First-principles data

Task: estimate the optB88-vdW//PBE0-D3(BJ) result for the gas-phase reaction Co(iPr-dad)2 → Co(CH3CH(CH3)NCHCHNH)(iPr-dad) + CH3CHCH2 (iPr-dad: 1,4-diisopropyl-1,4-diazabutadiene) (remark: not checked against measurements).
Answer: ΔH_rxn at 298 K 84.4 kJ mol⁻¹

Task: estimate the r2SCAN-D4//ωB97X-D3(BJ) result for the gas-phase addition WO2Cl2 + Si2H6 → WO(SiH3O)(SiH3)Cl2 (remark: not checked against measurements).
Answer: heat of reaction ΔH at 298 K -56.5 kJ mol⁻¹